First-principles data

Formula; Symmetry; Case; Theory; Remark; Energy of substitution [eV]
tetragonal magnesium boron nitride; P4/mmm; Ag-for-Mg substitution (4-fold site), substituted fraction x = 1/24; HSE06; doubtful: it includes the strain energy of another functional's geometry; 3.8
TiAl3; C2/m; Sc substituting for Ti, 1 in 9; MS-B86bl; doubtful: it includes the strain energy of another functional's geometry; 0.4
β-tellurium monoiodide; C2/m; Sb-for-Te substitution (5-fold site), substituted fraction x = 1/12; HSE06+D3(BJ); doubtful: it includes the strain energy of another functional's geometry; 0.3
CeRu2P2; I4/mmm; Se substituting for P, 1 in 10; LDA; doubtful: it includes the strain energy of another functional's geometry; 1.7
monoclinic arsenic triselenide; C2/m; Ru-for-As substitution (6-fold site), substituted fraction x = 1/12; TM; doubtful: it includes the strain energy of another functional's geometry; -0.1
tetragonal HfAgGe2; P4/nmm; Si-for-Ge substitution (next to 4 Ge and 4 Hf), substituted fraction x = 1/16; r2SCAN+SOC; doubtful: it includes the strain energy of another functional's geometry; 0.0
hexagonal YNiP; P63/mmc; Co-for-Ni substitution, substituted fraction x = 1/12; LDA; doubtful: it includes the strain energy of another functional's geometry; 0.4
LiNbO3-type zinc metagermanate; -; Ta-for-Ge substitution, substituted fraction x = 1/8; SevenNet-0 (machine-learned potential); -; -3.6
tetragonal InGa2AlSb4; I-42m; B-for-Al substitution, substituted fraction x = 1/5; LDA; doubtful: it includes the strain energy of another functional's geometry; 1.6
rhombohedral Ti2RhC; R-3m; S-for-C substitution, substituted fraction x = 1/7; r2SCAN+SOC; doubtful: it includes the strain energy of another functional's geometry; -0.1
monoclinic ScPdNiSi3; C2/m; In-for-Pd substitution, substituted fraction x = 1/8; r2SCAN; -; 1.6
orthorhombic copper germanium selenide; -; Te-for-Se substitution (next to 2 Cu and 2 Ge), substituted fraction x = 1/15; PET-OMat-S (machine-learned potential); -; 0.3